Computed values

* hexagonal Cu$_{2}$Ti [No. 191], substitutional Nb on the Ti site (Nb$_{Ti}$), 1 out of 9: PET-OMAD-S (machine-learned potential) energy of substitution 0.30 eV
* monoclinic In$_{2}$Ag$_{2}$S$_{3}$Te [No. 5], substitutional P on the S site (P$_{S}$) (site 2 of 2), 1 out of 12: PET-OMat-S (machine-learned potential) energy of substitution 1.26 eV
* trigonal Ti$_{10}$Si$_{7}$ [No. 162], substitutional Al on the Si site (Al$_{Si}$) (12-fold site), 1 out of 14: HSE06 energy of substitution 1.30 eV
* MgLa2Sn9 [P4/mmm], Pb substituting for Sn (site 3 of 4), 1 in 18: rev-vdW-DF2 energy of substitution 0.19 eV
* Rb3KAg2Sb2 [Pm], barium substitutional on potassium, substitution level 1/4: PET-OMAD-S+D3(BJ) (machine-learned potential) energy of substitution -0.57 eV
* CaAuZn3 [C2/c], Cd substituting for Au, 1 in 6: LDA (remark: doubtful: it includes the strain energy of another functional's geometry) energy of substitution 1.03 eV
* trigonal NiCo$_{2}$VSi$_{5}$ [No. 156], substitutional Ge on the Si site (Ge$_{Si}$) (site 1 of 5), 1 out of 20: r²SCAN+rVV10 energy of substitution 0.69 eV
* orthorhombic Ni$_{4}$La$_{2}$GeP$_{3}$ [No. 35], substitutional Sb on the P site (Sb$_{P}$) (site 3 of 3), 1 out of 9: r²SCAN+SOC (remark: doubtful: it includes the strain energy of another functional's geometry) energy of substitution 0.85 eV
* double perovskite YBa$_{2}$SbO$_{6}$ [No. 225], substitutional Lu on the Y site (Lu$_{Y}$), 1 out of 4: PET-OMat-S+D3(BJ) (machine-learned potential) energy of substitution -0.33 eV
* tetragonal InTe [I4/mcm], Nb substituting for In (10-fold site), 1 in 16: r²SCAN+SOC (remark: doubtful: the cell's symmetry or starting geometry may have kept it from a lower structure) energy of substitution 3.26 eV
* tetragonal Mn$_{2}$TaHf [No. 123], substitutional Zr on the Hf site (Zr$_{Hf}$), 1 out of 8: PBEsol energy of substitution 0.23 eV
* tetragonal InRu$_{2}$Ta [No. 123], substitutional Zn on the In site (Zn$_{In}$), 1 out of 8: PET-OMAD-S (machine-learned potential) energy of substitution -0.18 eV
* tetragonal GaZn$_{2}$CuTe$_{4}$ [No. 121], substitutional Bi on the Te site (Bi$_{Te}$), 1 out of 16: PBEsol energy of substitution 1.44 eV
* tetragonal GaPd$_{9}$Zr$_{2}$ [No. 123], substitutional Hf on the Zr site (Hf$_{Zr}$), 1 out of 4: vdW-DF2 energy of substitution -0.11 eV
* CuAu-type copper indium disulfide, substitutional W on the In site (W$_{In}$), 1 out of 8: SevenNet-0+D3(BJ) (machine-learned potential) energy of substitution 1.25 eV
* MgLa2Cu4Si3 [C222], Al substituting for Si (5-fold site), 1 in 9: PBEsol energy of substitution 0.81 eV
* triclinic K$_{3}$H$_{2}$GeNO$_{3}$ [No. 2], substitutional Sb on the Ge site (Sb$_{Ge}$), 1 out of 4: r²SCAN+D3(BJ) (remark: doubtful: it includes the strain energy of another functional's geometry) energy of substitution 2.63 eV
* Hf2S [P63/mmc], Au substituting for Hf, 1 in 16: vdW-DF-C09 (remark: doubtful: it includes the strain energy of another functional's geometry) energy of substitution 1.14 eV
* tetragonal Pd$_{2}$Ti [No. 139], substitutional Sn on the Ti site (Sn$_{Ti}$), 1 out of 9: optB88-vdW (remark: doubtful: it includes the strain energy of another functional's geometry) energy of substitution 1.11 eV
* trigonal SnIn$_{4}$Ag$_{3}$ [No. 156], substitutional Ga on the In site (Ga$_{In}$) (next to 3 Ag and 9 In), 1 out of 16: LDA (remark: doubtful: it includes the strain energy of another functional's geometry) energy of substitution 0.10 eV
* tetragonal Al$_{5}$Ti$_{2}$Zr [No. 139], substitutional Ge on the Al site (Ge$_{Al}$) (next to 8 Al and 4 Zr), 1 out of 25: PBEsol energy of substitution -0.03 eV
* monoclinic Cd$_{2}$CaCs$_{2}$O$_{4}$ [No. 12], substitutional As on the O site (As$_{O}$) (6-fold site), 1 out of 12: HSE06 energy of substitution 3.80 eV
* tetragonal Al$_{2}$NiPt [No. 119], substitutional Ag on the Pt site (Ag$_{Pt}$), 1 out of 9: TM (remark: doubtful: it includes the strain energy of another functional's geometry) energy of substitution 1.91 eV
* 2H-TaSe2 [P63/mmc], Sb substituting for Ta, 1 in 8: LDA (remark: doubtful: it includes the strain energy of another functional's geometry) energy of substitution 3.47 eV
* monoclinic Zn$_{3}$Mg$_{2}$O$_{5}$ [No. 8], substitutional Al on the Zn site (Al$_{Zn}$) (site 1 of 2), 1 out of 9: PBEsol (remark: doubtful: it relaxed to a cell whose proportions differ from the given one's by over 8%) energy of substitution -2.56 eV
* monoclinic USeO$_{5}$ [No. 11], substitutional N on the O site (N$_{O}$) (site 1 of 3), 1 out of 20: MACE-MPA-0 (machine-learned potential) (remark: doubtful: it includes the strain energy of another functional's geometry) energy of substitution 4.19 eV
* hexagonal Ag$_{2}$Ba$_{2}$AsSb [No. 187], substitutional Te on the As site (Te$_{As}$), 1 out of 4: MACE-MPA-0 (machine-learned potential) energy of substitution -0.57 eV
* monoclinic Al$_{4}$As$_{3}$Sb [No. 8], substitutional Si on the As site (Si$_{As}$) (site 3 of 4), 1 out of 12: HSE06 (remark: doubtful: the cell isn't fully relaxed) energy of substitution 2.25 eV
* TaSi2 [P3112], Ir substituting for Si, 1 in 18: r2SCAN energy of substitution 1.08 eV
* 211 MAX phase AlTa$_{2}$C, substitutional Hg on the Al site (Hg$_{Al}$), 1 out of 8: PBEsol energy of substitution 0.89 eV
* MgCdZn2S4 [P3m1], Al substituting for Cd, 1 in 4: AM05 (remark: doubtful: it includes the strain energy of another functional's geometry) energy of substitution 0.53 eV
* rocksalt gallium mononitride, substitutional Cl on the N site (Cl$_{N}$), 1 out of 27: HSE06 (remark: doubtful: it includes the strain energy of another functional's geometry) energy of substitution 3.80 eV